O diffusion along the Σ9 (221)[1-10] STGB in bcc Mo was studied in DFT-r2SCAN (remark: this method missed its lab check), where its energy of the segregated solute minus that at its most stable site in bulk Mo equals -2.85 eV.